Simulation summary

Calculations on CrTaO4 (I41md) with r²SCAN yield a largest on-site spin moment of 2.838 μ_B. With GGA-PBE, we obtain for SrAu5 (P6/mmm) (+1.5% uniaxial strain parallel to [0001]) (remark: without LO-TO splitting) a top zone-centre optical mode of 169 cm⁻¹. Calculations on NiFe (P-6m2) (-2.4% uniaxial strain parallel to [1-100]) with SevenNet-l3i5 (machine-learned potential) yield an energy relative to the unstrained structure of 1.794 meV atom⁻¹ and a tension-positive uniaxial stress of -1.863 GPa. With r²SCAN, we obtain for Cd2Zn3S3Se2 (R3m) (-1.5% uniaxial strain parallel to [0001]) a ⟨ε_⊥⟩ of 0.460 %. Calculations on Ti3Mo3C2N4 (P3m1) with MS2 (remark: doubtful: it includes the strain energy of another functional's geometry) yield a formation energy from the elements of -0.78 eV/atom. With GGA-PBE, we obtain for CdZn (P-6m2) a formation energy from the elements of 0.10 eV/atom. With PET-MAD-S 1.6 (machine-learned potential), we obtain for Pb2SSe (Imma) a formation energy from the elements of -0.69 eV/atom. Calculations on GeSi4C5 (I-4) (-2% uniaxial strain parallel to [110]) with GGA-PBE yield a computed E_g^dir of 1.825 eV. Calculations on ZrTiCo2P2 (P-4m2) with GGA-PBEsol yield a static dielectric constant κ of 28.0. With GGA-PBE, we obtain for Fe2GeSi (P-6m2) (+3% biaxial strain in (0001), no Poisson relaxation) a computed bandgap energy of 0.00 eV. With LDA, we obtain for rock-salt VN a density of states N(E) averaged over approximately E_F ± 0.2 eV of 0.839 states/eV per atom and a mean Fermi speed of 4.359 10⁵ m/s. Calculations on GeSi3O8 (P2/m) with GGA-PBEsol yield a hole effective mass m_h* harmonically averaged over directions of 1.236 mₑ. With r²SCAN, we obtain for Si4C3Ge (Amm2) an average volume per atom of 12.6 A^3/atom. Calculations on MgCd2HgS4 (Cm) with MACE-MPA-0+D3(BJ) (machine-learned potential) yield a B_0 of 57 GPa. Calculations on an isolated sheet of InSbS3 (same cell size and shape as InSbSe3) with GGA-PBEsol (remark: without LO-TO splitting) yield a top zone-centre optical mode of 260 cm⁻¹. With SevenNet-0 (machine-learned potential), we obtain for RbCdBr3 (Pm-3m) (remark: without LO-TO splitting) a top zone-centre optical mode of 135 cm⁻¹. With GGA-PBEsol, we obtain for CrTi2HfN4 (Pmmm) ((001) biaxial strain, ε = -1%) a distance from Ti to its farthest first-shell neighbor of 2.184 Å and a relative change in the (001) interplanar spacing of 0.649 %. Calculations on PbCdTe2 (R-3m) with PET-OMAD-S (machine-learned potential) yield a B_0 of 45 GPa. Calculations on NiPt (R-3m) with LAK (remark: doubtful: it includes the strain energy of another functional's geometry) yield an energy relative to the P2 phase of -29.32 meV atom⁻¹. With LDA, we obtain for Li5PS4Cl2 (Amm2) (+0.75% uniaxial strain along [010]) a computed E_g^dir of 2.650 eV. With GGA-PBEsol, we obtain for TiNbMoSi6 (P2) (+1.2% biaxial strain in the (001) plane) a computed bandgap energy of 0.00 eV. Calculations on Mg2CdZnO4 (C2/m) with r²SCAN (remark: doubtful: it includes the strain energy of another functional's geometry) yield a formation energy from the elements of -2.16 eV/atom. With HSE06, we obtain for NaBiZr2O6 (P4/mmm) (same cell size and shape as NaBiTi2O6) a computed bandgap energy of 3.93 eV. Calculations on ZrMoN2 (R-3m) with LDA yield a computed bandgap energy of 0.00 eV. Calculations on In2GaSbAs2 (P3m1) with PET-OMAD-S (machine-learned potential) yield a B_0 of 50 GPa. Calculations on Ni5Au2 (C2/m) (-1% biaxial strain in the (001) plane) with EAM (force field) yield an average volume per atom of 12.5 A^3/atom. With PET-OMat-S (machine-learned potential), we obtain for TaSi2Ge3 (P3m1) an average volume per atom of 22.8 A^3/atom. Calculations on Ga2B2N3As (Pmm2) (under 6 GPa) with LDA (remark: doubtful) yield a hole effective mass m_h* harmonically averaged over directions of 1.078 mₑ. With GGA-PBE, we obtain for ZrTaTi2Si4 (Pmm2) (remark: doubtful: it includes the strain energy of another functional's geometry) a formation energy from the elements of -0.45 eV/atom. With GGA-PBE, we obtain for HgZnS2 (P3m1) (+1.6% uniaxial strain along [0001]) an average volume per atom of 23.6 A^3/atom. Calculations on an isolated sheet of InGaSSe (biaxial in-plane strain ε = +0.5%) with MS2 (remark: doubtful) yield a CBM depth below vacuum of 4.32 eV. With PW91, we obtain for Fe (I4/mmm) a magnetic moment of 0.00 μB per atom. As measured, Fe (bct, I4/mmm) has a saturation moment per atom of 2.2 μB (40 K, 0.8 nm film on MgO(001), Au capped, polarised neutron reflection).